With r2SCAN meta-GGA, we obtain for ScNb5C6 in P4/mmm a D_calc of 7.07 g/cm^3, an energy above the lowest-energy combination of other phases of 37 meV per atom, a cohesive energy of the solid of 7.50 eV atom⁻¹ and a total DOS at the Fermi energy of 0.30 per eV per atom.
With r²SCAN+U, we obtain for orthorhombic V₂W₂O₁₁ in P2₁2₁2₁ a D_calc of 5.05 g/cm^3 and an energy above the lowest-energy combination of other phases of 28 meV per atom.
Calculations on orthorhombic Tl₂Mg₃Te₄ in Ibam with r²SCAN+rVV10 yield a D_calc of 5.50 g/cm^3 and a cohesive energy of the solid of 2.99 eV atom⁻¹.
Calculations on cubic GeI₂Br₂ in F4̄3m with r²SCAN+rVV10 yield a D_calc of 4.00 g/cm^3, an energy above the lowest-energy combination of other phases of 41 meV per atom and a cohesive energy of the solid of 2.43 eV atom⁻¹.
With r2SCAN meta-GGA, we obtain for trigonal Co₂Al₂Si in P3̄m1 a D_calc of 5.26 g/cm^3, an energy above the lowest-energy combination of other phases of 31 meV per atom, a cohesive energy of the solid of 4.71 eV atom⁻¹ and a total DOS at the Fermi energy of 0.59 per eV per atom.
Calculations on cristobalite-like GeSe2 in I-42d with r²SCAN+rVV10 yield a D_calc of 4.73 g/cm^3, an energy above the lowest-energy combination of other phases of -34 meV per atom and a cohesive energy of the solid of 3.46 eV atom⁻¹. Experimentally, GeSe2 (amorphous) has a density of 4.22 g/cm³. Experimentally, GeSe2 (phase not stated) has a cohesive energy of 3.14 eV per atom (heats of formation).
Calculations on monoclinic Ta₂PdSe₆ in C2/m with r²SCAN+rVV10 yield a D_calc of 7.79 g/cm^3, an energy above the lowest-energy combination of other phases of -14 meV per atom, a cohesive energy of the solid of 4.93 eV atom⁻¹ and a total DOS at the Fermi energy of 0.14 per eV per atom.
With r2SCAN meta-GGA, we obtain for rhombohedral Sr₂MgTeO₆ in R3̄m a D_calc of 5.41 g/cm^3, an energy above the lowest-energy combination of other phases of 79 meV per atom and a cohesive energy of the solid of 4.93 eV atom⁻¹.
With r2SCAN meta-GGA, we obtain for cubic MnCo in Pm3̄m a D_calc of 8.25 g/cm^3, an energy above the lowest-energy combination of other phases of 71 meV per atom, a cohesive energy of the solid of 4.10 eV atom⁻¹ and a total DOS at the Fermi energy of 0.74 per eV per atom.
Calculations on YMgSeS in Pmmn (no spin) with r2SCAN meta-GGA yield a D_calc of 4.48 g/cm^3, a cohesive energy of the solid of 4.61 eV atom⁻¹ and a total DOS at the Fermi energy of 0.28 per eV per atom.
With r2SCAN meta-GGA, we obtain for tetragonal AcHO in P4/nmm a D_calc of 7.46 g/cm^3, an energy above the lowest-energy combination of other phases of 41 meV per atom and a cohesive energy of the solid of 5.22 eV atom⁻¹.
Calculations on Cd3Ge3Mo2O12 in Ia-3d with r²SCAN+U yield a D_calc of 6.39 g/cm^3 and an energy above the lowest-energy combination of other phases of -32 meV per atom.
Calculations on Nb3VO6 in C2221 with r²SCAN+U yield a D_calc of 6.15 g/cm^3, an energy above the lowest-energy combination of other phases of 14 meV per atom and a total DOS at the Fermi energy of 0.06 per eV per atom.
Calculations on rhombohedral Ni₃Ga₃Al in R3m with r2SCAN meta-GGA yield a D_calc of 7.51 g/cm^3, an energy above the lowest-energy combination of other phases of 50 meV per atom, a cohesive energy of the solid of 4.17 eV atom⁻¹ and a total DOS at the Fermi energy of 0.44 per eV per atom.
With r2SCAN meta-GGA, we obtain for La3Ni2S7 in I4/mmm a D_calc of 5.21 g/cm^3, a cohesive energy of the solid of 5.13 eV atom⁻¹ and a total DOS at the Fermi energy of 0.301 per eV per atom.
Calculations on monoclinic Cu₅Ta₃O₁₀ in C2/m with r²SCAN+U yield a D_calc of 6.97 g/cm^3 and an energy above the lowest-energy combination of other phases of 131 meV per atom.
With r2SCAN meta-GGA, we obtain for hexagonal BeAlB₄ in P6/mmm a D_calc of 2.82 g/cm^3, an energy above the lowest-energy combination of other phases of 102 meV per atom, a cohesive energy of the solid of 5.33 eV atom⁻¹ and a total DOS at the Fermi energy of 0.11 per eV per atom.
With r2SCAN meta-GGA, we obtain for cubic TlSb in Fm3̄m a D_calc of 9.03 g/cm^3, an energy above the lowest-energy combination of other phases of 206 meV per atom, a cohesive energy of the solid of 2.14 eV atom⁻¹ and a total DOS at the Fermi energy of 0.62 per eV per atom.
Calculations on cubic Nb₆InSb in Pm3̄ with r2SCAN meta-GGA yield a D_calc of 8.87 g/cm^3, an energy above the lowest-energy combination of other phases of 21 meV per atom, a cohesive energy of the solid of 5.65 eV atom⁻¹ and a total DOS at the Fermi energy of 1.23 per eV per atom.
Calculations on TiMnB4 in P6/mmm with r2SCAN meta-GGA yield a D_calc of 4.96 g/cm^3, a cohesive energy of the solid of 6.17 eV atom⁻¹ and a total DOS at the Fermi energy of 0.127 per eV per atom.
With r²SCAN+rVV10, we obtain for monoclinic Zn₅In₁₈AlO₅N₁₉ in Pm a D_calc of 6.63 g/cm^3, an energy above the lowest-energy combination of other phases of 40 meV per atom and a cohesive energy of the solid of 3.94 eV atom⁻¹.
With r²SCAN+rVV10, we obtain for monoclinic Sb₃AsO₆ in P2₁ a D_calc of 5.33 g/cm^3, an energy above the lowest-energy combination of other phases of 18 meV per atom and a cohesive energy of the solid of 4.26 eV atom⁻¹.
Calculations on Mo3Re4Al in Im-3m with DFT (PBEsol) yield a D_calc of 14.94 g/cm^3, an energy above the lowest-energy combination of other phases of 126 meV per atom and a total DOS at the Fermi energy of 0.48 per eV per atom.
Calculations on cotunnite HfO₂ with r2SCAN meta-GGA yield a D_calc of 11.76 g/cm^3, an energy above the lowest-energy combination of other phases of 116 meV per atom and a cohesive energy of the solid of 7.70 eV atom⁻¹. As measured, HfO2 (monoclinic, P21/c) has a cohesive energy of 7.6959 eV per atom (0 K). As measured, HfO2 (tetragonal, P42/nmc) has a density of 10010 kg/m³.
Calculations on tetragonal Be₅H₂Se₄ in I4̄ with r2SCAN meta-GGA yield a D_calc of 3.80 g/cm^3, an energy above the lowest-energy combination of other phases of 95 meV per atom and a cohesive energy of the solid of 3.68 eV atom⁻¹.
With r²SCAN+rVV10, we obtain for LiIn4AlSe3S5 in R3m a D_calc of 4.73 g/cm^3, an energy above the lowest-energy combination of other phases of 67 meV per atom and a cohesive energy of the solid of 3.69 eV atom⁻¹.
Calculations on monoclinic AsTe₂ in P2₁/c with r²SCAN+rVV10 yield a D_calc of 5.90 g/cm^3, an energy above the lowest-energy combination of other phases of 51 meV per atom, a cohesive energy of the solid of 2.64 eV atom⁻¹ and a total DOS at the Fermi energy of 0.08 per eV per atom.
With r²SCAN+U, we obtain for chalcocyanite (CuSO₄) a D_calc of 3.90 g/cm^3 and an energy above the lowest-energy combination of other phases of -65 meV per atom. When CuSO4 (Pnma) is measured, the density is 3.89 g/cm³ (chalcocyanite, calculated from the cell, X-ray cell).
Calculations on NaPb2Mg2V3O12 in I41/acd with r²SCAN+U yield a D_calc of 5.35 g/cm^3 and an energy above the lowest-energy combination of other phases of -10 meV per atom.
With r2SCAN meta-GGA, we obtain for Ca7LuPd8 in Pm-3m a D_calc of 6.35 g/cm^3, an energy above the lowest-energy combination of other phases of 5 meV per atom, a cohesive energy of the solid of 3.94 eV atom⁻¹ and a total DOS at the Fermi energy of 0.31 per eV per atom.
Calculations on orthorhombic Cd₂GaAsS₂ in Pmn2₁ with r²SCAN+rVV10 yield a D_calc of 4.99 g/cm^3, an energy above the lowest-energy combination of other phases of 11 meV per atom and a cohesive energy of the solid of 3.14 eV atom⁻¹.
Calculations on orthorhombic Ga₂Se₃ with vdW-DF-cx yield a D_calc of 5.09 g/cm^3 and an energy above the lowest-energy combination of other phases of 9 meV per atom.